TlPO3 in P21/c, electrons | r2SCAN+SOC | Seebeck coefficient S at T = 900 K and doping concentration 1e+18 cm⁻³ -623 uV/K | Seebeck coefficient S at T = 900 K and doping concentration 1e+19 cm⁻³ -425 uV/K | Seebeck coefficient S at T = 900 K and doping concentration 1e+20 cm⁻³ -230 uV/K | Seebeck coefficient S at T = 900 K and doping concentration 1e+21 cm⁻³ -72 uV/K
BiLa₃O₆ in R3̄, conduction-band electrons | r2SCAN+SOC (remark: The electrons are so heavy that they may hop rather than move in bands, which the calculation assumes) | Seebeck coefficient S at T = 900 K and doping concentration 1e+18 cm⁻³ -758 uV/K | Seebeck coefficient S at T = 900 K and doping concentration 1e+19 cm⁻³ -559 uV/K | Seebeck coefficient S at T = 900 K and doping concentration 1e+20 cm⁻³ -360 uV/K | Seebeck coefficient S at T = 900 K and doping concentration 1e+21 cm⁻³ -151 uV/K
BeGeSb₂ in I4̄2d, free holes | r2SCAN+SOC (remark: The undoped crystal's own electrons and holes change the coefficient by 10 μV/K or more up to 10¹⁹ per cm³ at 300 K, up to 10¹⁹ at 600 K and up to 10²⁰ at 900 K, and the second set's often at heavier doping and lower temperature too. Those values hang on the gap, and on giving electrons and holes the same relaxation time. r2SCAN usually makes a gap too narrow. HSE06 gives these bands a gap of 0.36 eV) | Seebeck coefficient S at T = 900 K and doping concentration 1e+18 cm⁻³ 26 uV/K | Seebeck coefficient S at T = 900 K and doping concentration 1e+19 cm⁻³ 51 uV/K | Seebeck coefficient S at T = 900 K and doping concentration 1e+20 cm⁻³ 143 uV/K
Ag2CdSiSe2S2 in Fmm2, holes | r2SCAN+SOC (remark: The undoped crystal's own electrons and holes change the coefficient by 10 μV/K or more up to 10¹⁸ per cm³ at 900 K, and the second set's often at heavier doping and lower temperature too. Those values hang on the gap, and on giving electrons and holes the same relaxation time. r2SCAN usually makes a gap too narrow. HSE06 gives these bands a gap of 1.54 eV) | Seebeck coefficient S at T = 900 K and doping concentration 1e+18 cm⁻³ 568 uV/K | Seebeck coefficient S at T = 900 K and doping concentration 1e+19 cm⁻³ 506 uV/K | Seebeck coefficient S at T = 900 K and doping concentration 1e+20 cm⁻³ 312 uV/K | Seebeck coefficient S at T = 900 K and doping concentration 1e+21 cm⁻³ 134 uV/K
Ag2SeF6 in C2/m, electrons | HSE06+SOC | Seebeck coefficient S at T = 900 K and doping concentration 1e+18 cm⁻³ -767 uV/K | Seebeck coefficient S at T = 900 K and doping concentration 1e+19 cm⁻³ -569 uV/K | Seebeck coefficient S at T = 900 K and doping concentration 1e+20 cm⁻³ -373 uV/K | Seebeck coefficient S at T = 900 K and doping concentration 1e+21 cm⁻³ -188 uV/K
MgCu₂SiSe₂S₂ in Fmm2, free holes | r2SCAN+SOC | Seebeck coefficient S at T = 900 K and doping concentration 1e+18 cm⁻³ 799 uV/K | Seebeck coefficient S at T = 900 K and doping concentration 1e+19 cm⁻³ 600 uV/K | Seebeck coefficient S at T = 900 K and doping concentration 1e+20 cm⁻³ 404 uV/K | Seebeck coefficient S at T = 900 K and doping concentration 1e+21 cm⁻³ 218 uV/K
reedmergnerite (NaSi₃BO₈), free holes | HSE06+SOC (remark: The holes are so heavy that they may hop rather than move in bands, which the calculation assumes) | Seebeck coefficient S at T = 900 K and doping concentration 1e+18 cm⁻³ 843 uV/K | Seebeck coefficient S at T = 900 K and doping concentration 1e+19 cm⁻³ 645 uV/K | Seebeck coefficient S at T = 900 K and doping concentration 1e+20 cm⁻³ 447 uV/K | Seebeck coefficient S at T = 900 K and doping concentration 1e+21 cm⁻³ 251 uV/K
beryllium hypophosphite in P4₁2₁2, conduction-band electrons | r2SCAN+SOC | Seebeck coefficient S at T = 900 K and doping concentration 1e+18 cm⁻³ -812 uV/K | Seebeck coefficient S at T = 900 K and doping concentration 1e+19 cm⁻³ -614 uV/K | Seebeck coefficient S at T = 900 K and doping concentration 1e+20 cm⁻³ -415 uV/K | Seebeck coefficient S at T = 900 K and doping concentration 1e+21 cm⁻³ -218 uV/K
SnZnMgO₄ in Imma, conduction-band electrons | HSE06+SOC | Seebeck coefficient S at T = 900 K and doping concentration 1e+18 cm⁻³ -478 uV/K | Seebeck coefficient S at T = 900 K and doping concentration 1e+19 cm⁻³ -283 uV/K | Seebeck coefficient S at T = 900 K and doping concentration 1e+20 cm⁻³ -114 uV/K
Li₃VO₄·6H₂O in R3, free holes | HSE06+SOC (remark: The holes are so heavy that they may hop rather than move in bands, which the calculation assumes) | Seebeck coefficient S at T = 900 K and doping concentration 1e+18 cm⁻³ 879 uV/K | Seebeck coefficient S at T = 900 K and doping concentration 1e+19 cm⁻³ 680 uV/K | Seebeck coefficient S at T = 900 K and doping concentration 1e+20 cm⁻³ 482 uV/K | Seebeck coefficient S at T = 900 K and doping concentration 1e+21 cm⁻³ 281 uV/K
triclinic hilgardite (Ca₂B₅O₉Cl·H₂O) in P1, free holes | HSE06+SOC | Seebeck coefficient S at T = 900 K and doping concentration 1e+18 cm⁻³ 794 uV/K | Seebeck coefficient S at T = 900 K and doping concentration 1e+19 cm⁻³ 596 uV/K | Seebeck coefficient S at T = 900 K and doping concentration 1e+20 cm⁻³ 397 uV/K | Seebeck coefficient S at T = 900 K and doping concentration 1e+21 cm⁻³ 194 uV/K
Y₆BaSi₃B₆O₂₄F₂ in P3m1, conduction-band electrons | r2SCAN+SOC | Seebeck coefficient S at T = 900 K and doping concentration 1e+18 cm⁻³ -650 uV/K | Seebeck coefficient S at T = 900 K and doping concentration 1e+19 cm⁻³ -453 uV/K | Seebeck coefficient S at T = 900 K and doping concentration 1e+20 cm⁻³ -260 uV/K | Seebeck coefficient S at T = 900 K and doping concentration 1e+21 cm⁻³ -102 uV/K
spinel lithium tetrachlorozincate, conduction-band electrons | HSE06+SOC | Seebeck coefficient S at T = 900 K and doping concentration 1e+18 cm⁻³ -551 uV/K | Seebeck coefficient S at T = 900 K and doping concentration 1e+19 cm⁻³ -356 uV/K | Seebeck coefficient S at T = 900 K and doping concentration 1e+20 cm⁻³ -181 uV/K
SbP₃O₉ in Cc, free holes | HSE06+SOC (remark: The holes are so heavy that they may hop rather than move in bands, which the calculation assumes) | Seebeck coefficient S at T = 900 K and doping concentration 1e+18 cm⁻³ 790 uV/K | Seebeck coefficient S at T = 900 K and doping concentration 1e+19 cm⁻³ 592 uV/K | Seebeck coefficient S at T = 900 K and doping concentration 1e+20 cm⁻³ 392 uV/K | Seebeck coefficient S at T = 900 K and doping concentration 1e+21 cm⁻³ 188 uV/K
Bi₄Ba₈O₁₇ in P1, free holes | HSE06+SOC | Seebeck coefficient S at T = 900 K and doping concentration 1e+18 cm⁻³ 574 uV/K | Seebeck coefficient S at T = 900 K and doping concentration 1e+19 cm⁻³ 375 uV/K | Seebeck coefficient S at T = 900 K and doping concentration 1e+20 cm⁻³ 178 uV/K | Seebeck coefficient S at T = 900 K and doping concentration 1e+21 cm⁻³ 12 uV/K
R-Nb2O5 in C2/m, holes | HSE06+SOC | Seebeck coefficient S at T = 900 K and doping concentration 1e+18 cm⁻³ 823 uV/K | Seebeck coefficient S at T = 900 K and doping concentration 1e+19 cm⁻³ 624 uV/K | Seebeck coefficient S at T = 900 K and doping concentration 1e+20 cm⁻³ 427 uV/K | Seebeck coefficient S at T = 900 K and doping concentration 1e+21 cm⁻³ 235 uV/K
HfTi2Ni3PdAs4 in Pm, electrons | HSE06+SOC | Seebeck coefficient S at T = 900 K and doping concentration 1e+18 cm⁻³ -9 uV/K | Seebeck coefficient S at T = 900 K and doping concentration 1e+19 cm⁻³ -10 uV/K | Seebeck coefficient S at T = 900 K and doping concentration 1e+20 cm⁻³ -17 uV/K | Seebeck coefficient S at T = 900 K and doping concentration 1e+21 cm⁻³ -58 uV/K
hexagonal bismuth phosphate in P3₁21, conduction-band electrons | r2SCAN+SOC | Seebeck coefficient S at T = 900 K and doping concentration 1e+18 cm⁻³ -753 uV/K | Seebeck coefficient S at T = 900 K and doping concentration 1e+19 cm⁻³ -554 uV/K | Seebeck coefficient S at T = 900 K and doping concentration 1e+20 cm⁻³ -356 uV/K | Seebeck coefficient S at T = 900 K and doping concentration 1e+21 cm⁻³ -162 uV/K
YAsSe in Pnma, free holes | r2SCAN+SOC (remark: The undoped crystal's own electrons and holes change the coefficient by 10 μV/K or more up to 10¹⁹ per cm³ at 300 K, up to 10²⁰ at 600 K and up to 10²⁰ at 900 K, and the second set's often at heavier doping and lower temperature too. Those values, of which some even have their sign reversed, hang on the gap, and on giving electrons and holes the same relaxation time. r2SCAN usually makes a gap too narrow. HSE06 gives these bands a gap of 0.10 eV) | Seebeck coefficient S at T = 900 K and doping concentration 1e+18 cm⁻³ -116 uV/K | Seebeck coefficient S at T = 900 K and doping concentration 1e+19 cm⁻³ -102 uV/K | Seebeck coefficient S at T = 900 K and doping concentration 1e+20 cm⁻³ 38 uV/K | Seebeck coefficient S at T = 900 K and doping concentration 1e+21 cm⁻³ 105 uV/K
LaScO2S in P4mm, holes | r2SCAN+SOC | Seebeck coefficient S at T = 900 K and doping concentration 1e+18 cm⁻³ 726 uV/K | Seebeck coefficient S at T = 900 K and doping concentration 1e+19 cm⁻³ 528 uV/K | Seebeck coefficient S at T = 900 K and doping concentration 1e+20 cm⁻³ 334 uV/K | Seebeck coefficient S at T = 900 K and doping concentration 1e+21 cm⁻³ 161 uV/K
RhNbSi in Pnma, conduction-band electrons | HSE06+SOC | Seebeck coefficient S at T = 900 K and doping concentration 1e+18 cm⁻³ 8 uV/K | Seebeck coefficient S at T = 900 K and doping concentration 1e+19 cm⁻³ 7 uV/K | Seebeck coefficient S at T = 900 K and doping concentration 1e+20 cm⁻³ 6 uV/K | Seebeck coefficient S at T = 900 K and doping concentration 1e+21 cm⁻³ -10 uV/K
YbGa2 in P63/mmc, holes | r2SCAN+SOC (remark: The undoped crystal's own electrons and holes change the coefficient by 10 μV/K or more up to 10²¹ per cm³ at 300 K, up to 10²¹ at 600 K and up to 10²¹ at 900 K, and the second set's often at heavier doping and lower temperature too. Those values, of which some even have their sign reversed, hang on the overlap, and on giving electrons and holes the same relaxation time. r2SCAN can close a real gap) | Seebeck coefficient S at T = 900 K and doping concentration 1e+18 cm⁻³ -72 uV/K | Seebeck coefficient S at T = 900 K and doping concentration 1e+19 cm⁻³ -72 uV/K | Seebeck coefficient S at T = 900 K and doping concentration 1e+20 cm⁻³ -72 uV/K | Seebeck coefficient S at T = 900 K and doping concentration 1e+21 cm⁻³ -77 uV/K
Cr₂BiAgO₈ in I4̄, free holes | HSE06+SOC (remark: The holes are so heavy that they may hop rather than move in bands, which the calculation assumes) | Seebeck coefficient S at T = 900 K and doping concentration 1e+18 cm⁻³ 853 uV/K | Seebeck coefficient S at T = 900 K and doping concentration 1e+19 cm⁻³ 654 uV/K | Seebeck coefficient S at T = 900 K and doping concentration 1e+20 cm⁻³ 456 uV/K | Seebeck coefficient S at T = 900 K and doping concentration 1e+21 cm⁻³ 258 uV/K
vacancy-ordered double perovskite cesium hexachloroplatinate, free holes | r2SCAN+SOC (remark: The holes are so heavy that they may hop rather than move in bands, which the calculation assumes) | Seebeck coefficient S at T = 900 K and doping concentration 1e+18 cm⁻³ 780 uV/K | Seebeck coefficient S at T = 900 K and doping concentration 1e+19 cm⁻³ 582 uV/K | Seebeck coefficient S at T = 900 K and doping concentration 1e+20 cm⁻³ 382 uV/K | Seebeck coefficient S at T = 900 K and doping concentration 1e+21 cm⁻³ 178 uV/K